DFT results

With DFT-PBEsol, we obtain for tetragonal LiBaAlBi2 in #119 a mean atomic volume of 28.9 Å³ per atom. With DFT-HSE06, we obtain for Na2LaBiTeS3 in Pm a harmonic mean of the directional hole effective masses of 0.696 m₀.